DFT results

Within PET-OMAD-S (machine-learned potential), HgInGaTe4 (I-4) is found to have a formation energy per atom of -0.3 eV/atom.